| Compound | Space group | Method | Result |
|---|---|---|---|
| LaRuBN | P4/nmm | r2SCAN meta-GGA | mean Bader charge on lanthanum atoms 1.76 e; mean Bader charge on ruthenium atoms -0.31 e; mean Bader charge on boron atoms 0.57 e; mean Bader charge on nitrogen atoms -2.02 e |
| Mg2MnRhAs2 | Ibam | r2SCAN meta-GGA | zz component of the Mg electric-field-gradient tensor in its principal axis system -1.45 ×10²¹ V/m²; Mg quadrupolar asymmetry parameter ηQ 0.02; modulus of the magnesium nuclear quadrupole coupling e²Qq/h 6.95 MHz; highest nuclear quadrupole resonance frequency of magnesium 2.09 MHz; zz component of the Mn electric-field-gradient tensor in its principal axis system 1.36 ×10²¹ V/m²; Mn quadrupolar asymmetry parameter ηQ 0.44 |
| RbTi2Cl8 | P-1 | r2SCAN+U+rVV10 | shortest Ti–Cl bond length 2.22 Å; shortest Rb–Cl bond length 3.52 Å |
| WNi2Rh | Pmmn, orthorhombic | r2SCAN meta-GGA | plasma frequency 3.43 eV; root-mean-square Fermi velocity 2.42 ×10⁵ m/s; ρ0λ product 12.0 ×10⁻¹⁶ Ω m²; lowest Drude plasma frequency 2.77 eV; largest principal plasma frequency 4.11 eV; resistivity × MFP along the best axis 8.88 ×10⁻¹⁶ Ω m² |